DFT results

compound  symmetry  system  functional  IP [eV]
(110) BaCaCdPAs surface  No. 36  12.7 Å thick  HSE12s  3.19